When Ga$_3$Al$_5$N$_8$ (P3m1) (P3m1 atomic arrangement with 25% mixed pairs) is calculated with r²SCAN (remark: doubtful: it includes the strain energy of another functional's geometry), the energy relative to the P3m1 order with 38% unlike pairs is -0.530 meV/atom.

When Zn2SSe (P3m1) (P3m1 order with 25% unlike pairs) is calculated with LDA (remark: doubtful: it includes the strain energy of another functional's geometry), the energy relative to the P3m1 order with 38% unlike pairs is -0.241 meV/atom.

When GaAlP2 (P3m1) (P3m1 order with 25% unlike pairs) is calculated with r²SCAN, the energy relative to the P3m1 order with 38% unlike pairs is -0.515 meV/atom.

When MgZnSe$_2$ (P3m1) (P3m1 atomic arrangement with 50% mixed pairs) is calculated with PET-MAD-S 1.6+D3(BJ) (machine-learned potential), the energy relative to the P3m1 order with 38% unlike pairs is 3.069 meV/atom.

When HfSSe (P-3m1) (P-3m1 atomic arrangement with 12% mixed pairs) is calculated with LDA (remark: doubtful: it includes the strain energy of another functional's geometry), the energy relative to the P3m1 order with 38% unlike pairs is 2.299 meV/atom.

We ran GGA-PBE on CdHgTe$_2$ (P3m1) (P3m1 atomic arrangement with 50% mixed pairs) and found that its energy relative to the P3m1 order with 38% unlike pairs is 0.597 meV/atom.

When Mg$_3$Zn$_5$O$_8$ (P3m1) (P3m1 atomic arrangement with 12% mixed pairs) is calculated with HSE (remark: doubtful: it includes the strain energy of another functional's geometry), the energy relative to the P3m1 order with 38% unlike pairs is 3.194 meV/atom.